Calculations on the N-terminated (10-11) surface of epsilon-phase TaN containing one In-on-Ta point defect at a depth of 0.6 Å (In moves off-site on relaxation) with r2SCAN+rVV10 on rescaled rev-vdW-DF2 geometries (remark: the same calculation in rev-vdW-DF2 missed its lab check on pure metals) yield a formation energy of substitutional In at the Ta site relative to InH3(g) − 3/2 H2(g) and Ta(s) of -0.73 eV. With DD-r2SCAN, we obtain for a carbon atom occupying an oxygen lattice site in ZnO (zinc oxide) (spin-polarized, total moment 2 μB at charge state 0 and 1 μB at charge state -1) a (0/-) acceptor level above the valence band of 2.70 eV and a (0/-) acceptor level below the conduction band of 0.65 eV. Calculations on a potassium atom occupying a tellurium lattice site in α-tellurium dioxide with r2SCAN with HSE06 band edges (remark: the host's gap may be too narrow; the carriers probably lie mostly on the host's atoms) yield a (+/-) transition level above the valence band of 1.38 eV, a (+/-) transition level below the conduction band of 2.79 eV, a (-/3-) transition level above the valence band of 1.53 eV and a (-/3-) transition level below the conduction band of 2.63 eV. Calculations on the reaction H2O(g) → OH* + H* (dissociative adsorption; OH goes to the Sn atom and H to the Ge atom) at the two atoms of one dimer (bare Ge and bare Sn) on H/Ge(001)-(2×1), H-covered everywhere but the reaction site (2.56 nm² slab cell) with rev-vdW-DF2//r2SCAN+rVV10 (remark: not checked against measurements) yield a binding energy before reaction (negative if bound) of -0.50 eV and a reaction energy relative to the separated reactants of -0.64 eV. Calculations on the amorphous oxide of In and Zn in the atomic ratio 1:2 (melt-quench model no. 7, without defects) with LAK ΔSCF on r2SCAN geometries (remark: such values missed their lab check; a learned potential made the glass) yield a Δ[EB(O 1s) − EB(In 3d)] (mean binding energies, relative to crystalline In2O3) of 0.04 eV and a Δ[EB(O 1s) − EB(Zn 2p)] (mean binding energies, relative to crystalline ZnO) of -0.53 eV. With rev-vdW-DF2, we obtain for MoO(PhEt) adsorbed on Mo(321) precovered with 13.2 O per nm² (1.67 nm² cell, PhEt: ethylbenzene) (remark: this method missed its lab check on clean surfaces; the layer has a lower arrangement that the search missed) a formation energy relative to Mo(s), CH4(g), H2O(g) and H2(g) of 4.44 eV. Calculations on the fluorine-silicon pair (F_O–Si_La) in hexagonal lanthanum oxide (charge 0, at a 4-fold site of O, C1 but nearly Cs symmetry, atom: the defect's F, with 3 La and 2 O as neighbours) with DFT (r2SCAN) yield a single-atom spring constant k_max along the stiffest direction with all other atoms clamped of 6.32 eV/Å², a middle eigenvalue of the on-site force-constant matrix with all other atoms held fixed of 4.63 eV/Å² and an on-site IFC (softest axis, other atoms fixed) of 3.23 eV/Å². With harmonic transition-state theory on r2SCAN+rVV10//rev-vdW-DF2, we obtain for the reaction SiH3CH3* → SiH2CH3* + H* on Si-terminated MnP-type RhSi(011) (axes b < a < c) precovered with 8.8 Cl per nm² (1.58 nm² cell) (remark: the same calculation in rev-vdW-DF2 missed its lab check on clean surfaces' barriers; may be too fast, as any rise to the separated fragments isn't counted) a log10 of the reverse rate coefficient in s⁻¹ per surface site at 300 °C, for unit coverages of the reacting species of 4.7. With r2SCAN+rVV10 + SOC, we obtain for Mn on B's site in free-standing monolayer h-BN (remark: the conduction band edge is a weakly bound state; such values missed their lab check) a (+/0) donor level below the conduction band of 4.63 eV and a (0/-) acceptor level below the conduction band of 2.02 eV. With CCSD(T) with a fixed core hole on r2SCAN+rVV10 geometries, we obtain for an F atom (bonded to Cl; F-Cl 1.61 Å) of gaseous chlorine trifluoride (ClF3) (one molecule in free space) a F 1s BE shift (reference: F attached to H in HF vapor) of 0.60 eV. With r2SCAN ΔSCF on r2SCAN+rVV10 geometries, we obtain for an N atom (bonded to 2 C and Hf) of intact adsorbed Hf(NEtMe)4 on pristine (0001) facet of β-phase Si3N4 (surface coverage 0.67 nm⁻²) (remark: not checked against measurements; the surface is metastable, as it has a lower form; partly dissociated, with a bond stretched by over 18%) a N 1s core-level shift relative to N bonded to 2 C and one Hf in gas-phase Hf(NEtMe)4 of 0.52 eV, a N 1s core-level shift in the initial-state approximation, referenced to N bonded to 2 C and one Hf in the free Hf(NEtMe)4 molecule of 1.54 eV and a contribution of final-state effects to the N 1s XPS shift relative to nitrogen bonded to 2 C and Hf in gaseous tetrakis(ethylmethylamido)hafnium of -1.02 eV. Calculations on the aqueous cleavage of the Si-O bond of SiF3-OSn(OH)3 (a cluster model of a silicate of Sn) by OH⁻ (3 further explicit waters, etchant at 1 mol/L, associative path) with ωB97M-V/SMD//B3LYP-D4 (remark: this method missed its lab check; the metal has fewer neighbors than in many solids, so may react far more easily than its film; the metal may hold too few waters; forms with a further bridge, which can be much lower, were left out) yield a ΔG‡ component at 25 °C from the electronic energy in vacuum of 74.7 kJ mol⁻¹, an implicit-solvent correction to the activation free energy at 25 °C of -44.5 kJ mol⁻¹, a ZPE part of the Gibbs barrier (25 °C) of -7.0 kJ mol⁻¹, a thermal contribution to the activation enthalpy (excluding zero-point energy) at 25 °C of -6.2 kJ mol⁻¹ and a contribution of the entropy of activation to ΔG‡ at 25 °C (−TΔS‡) of 13.5 kJ mol⁻¹. Calculations on the boron-lithium pair (B_Si–Li_i) in low quartz (silica) (+1 charge state, S = 1/2, symmetry close to C1) with r2SCAN on HSE06 geometries yield a total spin-up minus spin-down population of the B atoms of 0.00 electrons, a total spin-up minus spin-down population of the Li atoms of 0.00 electrons, a total spin-up minus spin-down population of the O atoms of 1.02 electrons and a total spin-up minus spin-down population of the Si atoms of -0.01 electrons. Calculations on ring-opening reaction of cyclo[C(CH3)(O)CHCCCH]* to adsorbed CH3C(O)CHCCCH over Rh(100) with harmonic transition-state theory on RPBE//rev-vdW-DF2 yield a log₁₀ of the forward rate constant kf (s⁻¹) at 200 °C of 4.2, a log₁₀ of the forward rate constant kf (s⁻¹) at 300 °C of 5.9, a log₁₀ of the forward rate constant kf (s⁻¹) at 400 °C of 7.1 and a 300 °C reverse rate constant, log10(k/s⁻¹) of -1.8. With LAK on r2SCAN geometries, we obtain for an O atom (bonded to 2 In, 1 Ga and 1 Zn; 2.69 Å from the defect) at interstitial H (charge -1; as a hydroxyl; nearest metals In at 2.7 Å, Zn at 2.7 Å, Zn at 2.7 Å, Ga at 2.9 Å and Zn at 3.0 Å) in amorphous In-Ga-Zn oxide (In:Ga:Zn = 2:1:2) (remark: such values missed their lab check; a learned potential made the glass; metals trap two of the electrons, and in HSE06 such forms are almost never as stable as charge +1; includes a lasting rearrangement of the glass) a ¹⁷O quadrupolar coupling constant C_Q of 2.22 MHz. Calculations on the calcium-phosphorus pair (Ca_Ga–P_N) in GaN (gallium nitride) (lowest-energy configuration for each charge state) with hybrid DFT (HSE06) (remark: its two charges lie on unlike sites or axes; not checked against measurements) yield a (+/0) donor level above the valence band of 1.07 eV, a ∂(ε(+1/0) − E_VBM)/∂P of 1 meV/GPa and a d(EC − ET)/dp, +1/0 level of 37 meV/GPa.